Calculated properties

* CuSnO3 (P21/c): r²SCAN+rVV10 maximum local magnetic moment 0.61 μ_B, magnetisation μ0M 0.00 T, energy gain of the FM state over the most stable alternative spin configuration -55 meV per magnetic atom
* YScTi₂Fe₆Al₂ (#6): r²SCAN maximum local magnetic moment 2.56 μ_B, magnetisation μ0M 0.00 T, absolute DOS spin polarization at EF 0.00 %